DFT results

- YSi3 (space group I4/mmm), indium dopant on an yttrium site (17-fold site), on 1 of 8 sublattice sites: OFR2 (remark: doubtful: it includes the strain energy of another functional's geometry) substitution energy 3.08 eV
- Sc6CN2 (space group C2/m), (1 0 0) slab, t_film = 6.9 Å: DFT-HSE06 density of states within about 0.2 eV of the Fermi level 0.575 states/eV per atom
- HfZr2CN2 (space group I4/mmm), (1 1 0) slab, t_film = 6.9 Å: MS-B86bl calculated band gap 0.00 eV
- Be8PO7 (space group Cm), near configuration: DFT-PBEsol interaction energy of the pair (negative for attraction) -4.612 eV